compound	space group	case	theory	remark	result
C40 chromium disilicide	P6$_{2}$22, hexagonal	Pt dopant on a Si site, 1 in 18	DD-r²SCANH	doubtful: the moment doesn't fit the electron count, so bands are partly filled on this k-mesh	calculated electronic gap between occupied and empty levels 0.000 eV; total spin magnetic moment of the cell 2.248 μ_B; highest spin moment of any atom 0.773 μ_B
monoclinic HgSbTeI	Cm, monoclinic	In dopant on a Hg site, 1 in 6	revTPSS	-	calculated electronic gap between occupied and empty levels 0.000 eV
monoclinic Ga$_{4}$Al$_{4}$N$_{7}$P	Cm, monoclinic	-	TM	-	calculated electronic gap between occupied and empty levels 0.031 eV
orthorhombic LiCaSb	Pnma, orthorhombic	Ni dopant on a Li site, 1 in 8	r²SCAN	-	calculated electronic gap between occupied and empty levels 0.040 eV
triclinic FeGe$_{5}$N$_{6}$O$_{3}$	P1, triclinic	close pair	PBE0	-	calculated electronic gap between occupied and empty levels 1.860 eV; total spin magnetic moment of the cell 8 μ_B; highest spin moment of any atom 3.752 μ_B
bixbyite lanthanum(III) oxide	-	Mo dopant on a La site (site 1 of 2), 1 in 16	HSE	-	calculated electronic gap between occupied and empty levels 2.373 eV; total spin magnetic moment of the cell 3 μ_B; highest spin moment of any atom 2.091 μ_B
cubic Hf$_{3}$Au$_{2}$Al	Fd$\bar{3}$m, cubic	Ag dopant on an Au site, 1 in 8	SCAN0	-	calculated electronic gap between occupied and empty levels 0.000 eV
GeBiSbTe4	P2	neutral Te self-interstitial, 28-atom cell	HSE	-	calculated electronic gap between occupied and empty levels 0.000 eV
rhombohedral ScVCr$_{2}$O$_{6}$	R3, rhombohedral	Mg dopant on a Cr site (site 1 of 2), 1 in 8	HISS	-	calculated electronic gap between occupied and empty levels 1.570 eV; total spin magnetic moment of the cell 14 μ_B; highest spin moment of any atom 2.611 μ_B
Pb4SnS4Se	C2/m	neutral Sn interstitial, 30-atom cell	HSEsol	-	calculated electronic gap between occupied and empty levels 0.177 eV
In4P2AsSb	P3m1	neutral In vacancy (next to 3 P and 1 Sb), 32-atom cell	HSE	-	calculated electronic gap between occupied and empty levels 0.000 eV
triclinic manganese antimony telluride	P$\bar{1}$, triclinic	-	r²SCAN	not the ground state	calculated electronic gap between occupied and empty levels 0.191 eV
Ga6AlAs6Sb	R3m	neutral As vacancy (site 5 of 6), 42-atom cell	r²SCAN	-	calculated electronic gap between occupied and empty levels 0.000 eV
orthorhombic ordered Sc$_{0.4}$Al$_{0.6}$N	Imm2, orthorhombic	C dopant on a N site (next to 4 Al), 1 in 25	HSE	-	calculated electronic gap between occupied and empty levels 1.666 eV; total spin magnetic moment of the cell 1 μ_B; highest spin moment of any atom 0.321 μ_B
trigonal ordered In$_{0.75}$Ga$_{0.25}$As	P3m1, trigonal	Sn dopant on a Ga site, 1 in 4	HSE03	-	calculated electronic gap between occupied and empty levels 0.000 eV
SrB4O7	Pmn21	H substituting for O (site 3 of 4), 1 in 28	DD-r²SCANH	-	calculated electronic gap between occupied and empty levels 4.689 eV; total spin magnetic moment of the cell 1 μ_B; highest spin moment of any atom 0.191 μ_B
CuGeO3	-	neutral Cu vacancy in a sheet, 30-atom cell	HSE12	not the ground state	calculated electronic gap between occupied and empty levels 1.581 eV; total spin magnetic moment of the cell 3 μ_B; highest spin moment of any atom 0.793 μ_B
MoSTe	P-6m2	-	sX-LDA	-	calculated electronic gap between occupied and empty levels 0.000 eV
trigonal ordered In$_{0.625}$Ga$_{0.375}$P$_{0.5}$As$_{0.5}$	P3m1, trigonal	-	GGA-PBEsol	-	calculated electronic gap between occupied and empty levels 0.055 eV
monoclinic ordered InAs$_{0.25}$Sb$_{0.75}$	Pm, monoclinic	neutral As vacancy, 32-atom cell	BEEF-vdW	-	calculated electronic gap between occupied and empty levels 0.000 eV
rhombohedral Sr$_{2}$PtNiO$_{6}$	R$\bar{3}$, rhombohedral	-	mBEEF	-	calculated electronic gap between occupied and empty levels 0.068 eV
triclinic ordered Sn$_{0.4375}$Si$_{0.0625}$Ge$_{0.5}$	P1, triclinic	Sb dopant on a Ge site (site 2 of 8), 1 in 16	HSE	-	calculated electronic gap between occupied and empty levels 0.000 eV
trigonal InGaAlSb$_{3}$	P3m1, trigonal	-	r²SCAN	-	calculated electronic gap between occupied and empty levels 0.151 eV
monoclinic Mg$_{3}$Y$_{2}$Si$_{3}$N$_{8}$	Pm, monoclinic	neutral Mg vacancy (site 2 of 2), 32-atom cell	M05	-	calculated electronic gap between occupied and empty levels 2.099 eV; total spin magnetic moment of the cell 2 μ_B; highest spin moment of any atom 0.636 μ_B